Calculated properties

Q: What does WC give for GaAl3N4 (Pm, No. 6) (Pm ordering, 33% unlike pairs) (remark: doubtful: it includes the strain energy of another functional's geometry)?
A: The energy difference ΔE with respect to the Pmc21 arrangement having 42% dissimilar-atom pairs is 2.553 meV/atom.